First-principles data

| Crystal | Space group | Theory | Density of states N(E) averaged over approximately E_F ± 0.4 eV [states/eV per atom] |
|---|---|---|---|
| Pd3Cu2 | C2/m | r²SCAN | 0.845 |